[PW6B95-D3(BJ)//ωB97X-D3(BJ)] post-reaction complex of the ligand exchange RhCl3 + BH3 → RhHCl2 + BH2Cl in the gas phase, multiplicity: singlet (remark: not checked against measurements; a ground state's spin is unsure): ΔH(298 K) relative to separated reactants = -234.7 kJ mol⁻¹
[rev-vdW-DF2] splitting of Ru(CO)4* into Ru(CO)3* and CO* on the (0001) face of ruthenium with preadsorbed oxygen at 7.9 × 10¹⁴ cm⁻², cell cross-section 1.02 nm^2 (remark: this method missed its lab check on clean surfaces' barriers): reaction barrier measured from the adsorbed reactant = 0.18 eV, activation energy of the reverse reaction from the separately adsorbed products = 0.25 eV, energy of the activated complex relative to the reactant in the gas phase = -2.56 eV
[B3LYP-D4/C-PCM] HF-induced Sn–O bond scission in Sn(OH)3-OSi(OH)3 (a cluster representing tin silicate) in water, 3 extra explicit H2O, [etchant] = 1 M, incoming ligand coordinates to the metal first (remark: this method missed its lab check; the metal has fewer neighbors than in many solids, so may react far more easily than its film; the metal may hold too few waters; ωB97M-V's barriers on metals are below measured ones; forms with a further bridge, which can be much lower, were left out): Gibbs free energy at 25 °C of the upper point relative to the lower point (points taken from the ωB97M-V barrier) = 45.0 kJ mol⁻¹
[optB88-vdW on rev-vdW-DF2 geometries] pristine (001) facet of monoclinic-phase WO3, ordered monolayer of the sulfonic acid C18H38O3S (R-SO3H → RSO3* + H*, R = octadecyl, H* on a surface anion), surface density 3.69 molecules per nm², 2 in each cell (remark: not checked against measurements): reaction energy per molecule relative to the uncoated surface and gas-phase molecules (negative = favorable) = -3.45 eV
[r²SCAN-D4//ωB97X-D3(BJ)] gas-phase dissociative ionization e⁻ + SnMeBr3 → SnBr3⁺ + CH3 + 2 e⁻ (remark: not checked against measurements): 0 K thermochemical limit for the reaction = 10.80 eV
[DFT (r2SCAN)] BiPdTe (P213), r2SCAN structure (remark: without dispersion, so weakly bound layers or chains may lie too far apart): product of bulk resistivity and electron mean free path, ρ₀λ, for constant mean free path = 21.6 ×10⁻¹⁶ Ω m²
[transition-state theory on optB88-vdW//r²SCAN+rVV10] amorphous SiO2 with 4.1 OH per nm², reaction O-H* + HfCp(OMe)3 → O-Hf(C5H5)(OMe)2* + MeOH (HfCp(OMe)3 = (cyclopentadienyl)trimethoxohafnium) at a full inhibitor layer of bis(dimethylamino)dimethylsilane (bound by SiMe2(NMe2)2 + H* → SiC4H12N* + C2H7N; 2.1 per nm²), less one molecule per cell,, 1.45 nm² cell, gas at 10 Pa (remark: not checked against measurements; one patch of a glass that a learned potential made; the reference layer relaxed to a lower form; the slab has a lower form; with estimated vibrations): activation energy of the reaction from the adsorbed state, from the local Arrhenius slope at 250 °C = 0.23 eV, log10 of the surface reaction rate constant relative to the adsorbed state, k in s⁻¹, T = 250 °C = 6.9, decadic logarithm of the reverse reaction rate constant, k in s⁻¹, at 250 °C = 10.2, log10 of the fraction of impinging molecules that react at 250 °C = -1.4
[LAK on r²SCAN geometries] InGaZnO4 (amorphous), O atom (neighbours Ga at 1.85 Å (which has 5 O), In at 2.08 Å (4 O), In at 2.10 Å (6 O); 3.79 Å from the defect) at an O vacancy (charge 0; the missing O was bonded to 3 In and 1 Ga; nearest metals In at 1.9 Å, In at 2.0 Å, In at 2.5 Å, Ga at 2.5 Å and Ga at 2.9 Å) (remark: such values missed their lab check; a learned potential made the glass; the sign means little, as η is near 1): ¹⁷O NMR quadrupolar coupling parameter C_Q = 2.73 MHz, quadrupolar asymmetry parameter ηQ = 0.97
[hybrid DFT (HSE06)] substitutional Mo on the W site in freestanding 2H-WTe2 monolayer: favored charge state with the Fermi energy at the gap centre = 0.00 e, only stable charge state = 0.00 e
[BEEF-vdW on rescaled rev-vdW-DF2 geometries] Mg-substituted Cu(111) (one host atom replaced in the top layer) (remark: the same calculation in rev-vdW-DF2 missed its lab check on pure metals): substitution energy E_sub (Mg on the Cu site, elemental solid reference states) = -0.50 eV, segregation energy relative to the equivalent site 4.1 Å below the surface (negative if this site is favored) = -0.37 eV
[DFT-LDA] Nd-doped rutile TiO2 with 2 Nd replacing Ti and 1 O vacancy per 12 formula units, space group P1, lowest-energy configuration sampled, fully relaxed at zero pressure, a ≤ b in the parent rutile frame (remark: not checked against measurements; the rutile cell is partly reconstructed; the rutile cell can't hold a distortion that may lower it; an anion lies between two sites, so this means little; undoped rutile TiO2 comes out much too soft; includes local shifts around the defects): mean Ti polar displacement along the a axis = 0.077 Å, polar displacement parallel to b averaged over titanium sites = 0.075 Å, avg. Ti polar shift ∥ c = 0.017 Å
[rev-vdW-DF2//r²SCAN+rVV10] (111)-oriented germanium in which every top surface atom carries one H atom, etch step (*Ge)3GeF + HF(g) → (*Ge)2GeF2 + *GeH (HF breaking the Ge-Ge back bond), supercell cross-section 1.25 nm² (remark: not checked against measurements): ΔE_ads prior to reaction (< 0 when bound) = -0.44 eV, relative energy of the product (separated reactants = 0) = 0.34 eV
[DFT-LDA] anatase TiO2 with 2 Sc for Ti and 1 O vacancy in 16 formula units, lowest arrangement found, stress-free, space group Pm, the ideal anatase cell's axes a ≤ b, single domain at 0 K and fixed strain (remark: the same calculation in r2SCAN+rVV10 missed its lab check): dielectric constant along b between fields of ±1 MV/cm = 46.5, b-axis induced polarization at E = 1 MV/cm (stiffer bias polarity) = 4.01 μC/cm², b-axis energy storage density (ESD) at 1 MV/cm in the stiffer sense = 1.99 J/cm³, change in polarization on applying 1 MV/cm along the softer of the ±b directions = 4.05 μC/cm², volumetric capacitive energy density at 1 MV cm⁻¹ along b, for the field sign giving the larger induced polarization = 2.00 J/cm³
[ωB97M-V//ωB97X-D3(BJ)] the gas-phase dissociative ionization e⁻ + Zn(acac) → Zn⁺ + acac + 2 e⁻, acac: acetylacetonato (remark: not checked against measurements): 0 K thermochemical limit for the reaction = 11.06 eV
[r²SCAN+rVV10] Hf0.5Zr0.5O2:Si (6.25 cat%) in the monoclinic P21/c phase, in-plane cell vectors of the polar phase's (111) plane scaled by +3% biaxial strain, own orientation of lowest energy, one special quasi-random Hf15Zr15Si2O64 cell: crystal density = 7.848 g/cm3, effective frequency of the polar phonons = 334 cm^-1
[optB86b-vdW] anti-aligned bilayer HfS2 under interlayer sliding (initial stacking AbC AcB, final stacking AbC BaC), biaxially strained by +2%, stacking written from the bottom layer up, anion sites capitalized (remark: the same calculation in r2SCAN+rVV10 missed its lab check; sensitive to the choice of valence shells): width of a shear domain wall in the Frenkel–Kontorova model = 4.67 nm
[B2GP-PLYP-D3(BJ)//ωB97X-D3(BJ)] electron-induced dipolar dissociation of gaseous CF3NO into O⁻ and rearranged CF3N⁺, parent molecule: trifluoronitrosomethane (remark: not checked against measurements): 0 K thermochemical limit for the reaction = 14.77 eV
[hybrid DFT (HSE06)] sphalerite ZnSe, H_Se, chemical potentials referenced to the elemental phases (remark: not checked against measurements): defect formation enthalpy with the Fermi energy at midgap = 2.91 eV, preferred defect charge q with the electron chemical potential at mid-gap = 1 e, defect formation energy of the +1 charge state for EF at the valence band edge = 1.70 eV, defect formation energy of the -1 charge state for EF at the valence band edge = 5.78 eV
[HSE06 (partly with r²SCAN force constants) + T-matrix and Boltzmann transport] diamond cubic Si (Fd-3m), Br_Si, charge state +1, free-carrier scattering neglected (remark: the same calculation in r2SCAN missed its lab check on dopants that give free carriers; rough, as its electronic state depends on the k-points): defect concentration nd that lowers κL by 10% at 300 K = 2e+18 per cm³, defect concentration nd that lowers κL by 50% at 300 K = 4.4e+19 per cm³
[r²SCAN+rVV10 on rescaled rev-vdW-DF2 geometries] B in place of one Si atom 0.3 Å below the Si-terminated C49-TiSi2(021) surface, axes a < c < b, B relaxes off the site (remark: the same calculation in rev-vdW-DF2 missed its lab check on pure metals; the real surface would probably be partly covered by its own adatoms): energy change on replacing one silicon atom with boron drawn from gaseous BH3 less 3/2 H2, the removed atom going to solid silicon = 0.21 eV, segregation energy relative to the equivalent site 5.1 Å below the surface (negative if this site is favored) = -0.14 eV
[hybrid DFT (HSE06)] fluorite CaF2, Ge_Ca (remark: a charge may not be stable; the host's gap may be too narrow): (-1/0) charge transition level above the VBM = 8.01 eV, (-1/0) charge transition level below the CBM = 1.43 eV, (-2/-1) charge transition level above the VBM = 8.22 eV, (-2/-1) charge transition level below the CBM = 1.22 eV, (-3/-2) charge transition level above the VBM = 8.30 eV, (-3/-2) charge transition level below the CBM = 1.14 eV
[DFT (r2SCAN)] Nb2N (P-31m), H_i, energetically preferred site, H with 6 Nb and 2 N neighbors (remark: rough, from a coarse k-mesh): Ω_rel = 0.8 Å³
[r²SCAN with semicore states] a-InZnO (In:Zn = 1:2), O atom (bonded to 2 In and 2 Zn at 2.00 to 2.33 Å), quenched, defect-free, sample ID 1 (remark: such values missed their lab check; a learned potential made the glass): ¹⁷O NMR quadrupolar coupling parameter C_Q = 2.37 MHz
[r²SCAN on r²SCAN+rVV10 geometries] free-standing ZrO2 slab (parent phase: polar orthorhombic Pca21, orientation: (001), cation layers: 6), polar axis: c, cell: 1×2 (53 Å²), adsorbates per cell: 2 OH⁻ on the positive face and 2 H⁺ on the negative, doping per cell: 1 Ge_Zr, dopant position: outermost cation layer of the positive face (remark: not checked against measurements; sensitive to the arrangement of H): change in vacuum-level offset upon doping (positive-polarization face minus negative-polarization face) = -0.09 eV
[harmonic transition-state theory on RPBE//rev-vdW-DF2] the reaction SiCl2I2* → SiCl2I* + I* on Si-terminated TiSi(210) (axes b < c < a) (remark: an adsorbate has partly split; the barrier may be too low, as DFT didn't follow the whole path; it probably has a faster way to split): log10 of the forward rate constant in s⁻¹ at 200 °C = 12.6, log10 of the forward rate constant in s⁻¹ at 300 °C = 12.5, log10 of the forward rate constant in s⁻¹ at 400 °C = 12.5
[DFT (r2SCAN)] amorphous Ga-Zn oxide (Ga:Zn = 2:1), Zn atom (neighbours O at 1.82 and 1.92 Å; H at 1.58 Å; nearest metal Zn at 2.78 Å; 1.58 Å from the defect) at interstitial H (charge -1; as H on metal; nearest metals Zn at 1.6 Å, Zn at 1.7 Å, Zn at 2.4 Å, Zn at 2.8 Å and Ga at 3.5 Å) (remark: not checked against measurements; a learned potential made the glass; usually not the lowest form at this charge; includes a lasting rearrangement of the glass; without the cell's charged background, about 0.2 eV higher per unit of positive charge; with the core hole its sign may differ): initial-state contribution to the Zn 1s binding energy shift from the average over Zn atoms in the defect-free film = 0.78 eV, ΔEB(Zn 1s, initial state) with respect to the same site in the defect-free cell = 0.80 eV
[HSE06+rVV10 on r²SCAN+rVV10 geometries] Ti/1H-WSe2 monolayer with one upper-face Se monovacancy (one Ti atom, no substrate) (remark: the same calculation in r2SCAN+rVV10 missed its lab check): binding strength at the deepest site, measured from the isolated atom (positive if bound) = 4.85 eV, transition-state energy relative to the isolated atom, for passage through the sheet = -1.07 eV, energy relative to an adatom on the pristine sheet at its deepest site = -3.49 eV, energy at the through-sheet saddle point with respect to an adatom on the defect-free sheet = 0.29 eV
[RPBE on rescaled r²SCAN geometries] Mo (Im-3m), unsupported Ø 0.47 nm nanowire with [111] axial orientation, made, 3 atoms per period (remark: the relaxation wasn't fully converged; functionals differ widely on its moments; another spin state competes): g(EF), electronic density of states per atom at the Fermi level = 2.02 states/(eV atom)
[LAK] LaPt2Ge2 (P21/c), r2SCAN structure, axes b < c < a: constant-mean-free-path ρλ (harmonic mean over the three principal axes) = 21.4 ×10⁻¹⁶ Ω m²
[DFT (r2SCAN)] amorphous mixed oxide of indium, gallium and zinc in the atomic proportions 2:1:1, O atom (bonded to 2 In, 1 Ga and 1 Zn; 3.43 Å from the defect) at an O vacancy holding one H (charge +1; as H on metal; the missing O was bonded to 1 In, 1 Ga and 1 Zn; nearest metals Ga at 1.7 Å, Zn at 2.1 Å, In at 2.1 Å, In at 3.6 Å and In at 3.8 Å) (remark: not checked against measurements; a learned potential made the glass; without the cell's charged background, about 0.2 eV higher per unit of positive charge; with the core hole its sign may differ): initial-state contribution to the O 1s binding energy shift from the average over O atoms in the defect-free film = 0.02 eV, ΔEB(O 1s, initial state) with respect to the same site in the defect-free cell = 0.24 eV
[optB86b-vdW on r²SCAN geometries] Ir (Fm-3m), dissolved La (remark: the same calculation in r2SCAN missed its lab check on differences between solutes; may not be converged with the cell's size; this route is in doubt): Q_vac (equilibrium, from the most stable site) = 3.15 eV
[hybrid DFT (HSE06)] HfSiO4 (I41/amd), P on Si's site, charge -2, spin 1/2, about C1 symmetry, nucleus: O with 2 Hf at 1.93 to 2.01 Å, 2.62 Å from the atom with the most spin (remark: this charge is never the stable one): smallest-magnitude principal value of the ¹⁷O hyperfine tensor = -28.0 MHz, ¹⁷O principal hyperfine coupling constant (middle by magnitude) = -28.3 MHz, ¹⁷O HFC principal value Aii (greatest in magnitude) = -37.4 MHz, core-polarization contribution to the ¹⁷O isotropic hyperfine coupling constant = 1.74 MHz